DFT results

Formula, Symmetry, System, Theory, Remark, Result
hexagonal boron nitride, -, "Pd interstitial migration, q=0", r2SCAN meta-GGA, -, Em in the (0 0 1) plane 0.05 eV
3C-silicon carbide, -, "S interstitial migration, q=+2", RPA+ on HSE06's orbitals, this method missed its lab check, ΔEm for three-dimensional migration 2.39 eV
GaAs, -, "Ca migration by the interstitial mechanism, zinc-blende, charge +2", HSE06 hybrid DFT, -, ΔEm for three-dimensional migration 1.52 eV
rhombohedral LAO, -, "Li interstitial migration, q=+1", HSE06 hybrid DFT, -, ΔEm for 3D migration 0.56 eV
zinc blende ZnTe, -, "vanadium interstitial migration, q=0, unpaired electrons: 3", HSE06 hybrid DFT, "The search reached its limit of time before it had tried every likely hop, so a lower path is likelier than usual; In r2SCAN, at the highest saddle, a mostly filled level lies 0.31 eV above the host's conduction edge, so with that method's gap the defect may not hold this charge there; If the spin changes on the way, to 5 unpaired electrons, the barrier in r2SCAN could be as low as 0.73 eV; If the spin changes on the way, to 5 unpaired electrons, the barrier in HSE06 could be as low as 0.82 eV; this method missed its lab check", ΔEm for three-dimensional migration 0.96 eV
rock salt magnesia, -, "F interstitial migration, q=+1", HSE06 hybrid DFT, At the highest saddle the closed shell isn't the lowest electronic state; this method missed its lab check, ΔEm for three-dimensional migration 3.26 eV
zinc blende indium(III) phosphide, -, "B interstitial migration, q=+1", RPA+ on HSE06's orbitals, -, ΔEm for three-dimensional migration 0.93 eV
zinc blende gallium antimonide, -, "Br interstitial migration, q=-1", RPA+ on HSE06's orbitals, "In r2SCAN, at the highest saddle, a mostly filled level lies 0.26 eV above the host's conduction edge, so with that method's gap the defect may not hold this charge there; not checked against measurements", ΔEm for three-dimensional migration 0.89 eV
bixbyite indium(III) oxide, -, "vanadium interstitial migration, q=+3, unpaired electrons: 2", RPA+ on HSE06's orbitals, this method missed its lab check, ΔEm for three-dimensional migration 1.69 eV
bixbyite yttria, -, "Y-vacancy-assisted migration of Y-site Ge, q=-2", r2SCAN meta-GGA, -, ΔEm for 3D migration 2.48 eV; highest saddle-point energy for solute jumps 2.19 eV
rhombohedral yttrium oxyfluoride, -, "Y vacancy hopping, q=-3", CCSD(T) embedded in RPA+, not checked against measurements, "Em (shortest jump, 3.58 Å) 3.42 eV"
InSiSe3, #162, "Se vacancy hopping, ion charge: -2, path: the easiest", HSE06 on a learned potential's paths, -, Em 1.83 eV